At the HSE06-D3(BJ)//r2SCAN+rVV10 with a ωB97M-V cluster correction level, the etch step (*O)3SiF + H2O(g) → (*O)2SiF(OH) + *OH (H2O breaking the Si-O back bond) on amorphous SiO$_{2}$ surface bearing 1.4 free OH groups per square nanometer (at the Si that starts bonded to F at 1.58, O at 1.63, O at 1.63 and O at 1.65 Å, whose 1.65 Å bond breaks, 1.45 nm² cell) (remark: not checked against measurements; one patch of a glass that a learned potential made; one site of one small amorphous model; the surface is metastable, as it has a lower form) shows an adsorption energy E$_{ads}$ before reaction (negative = exothermic) of -0.87 eV and an energy of reaction (infinitely separated reactants to product) of -1.81 eV.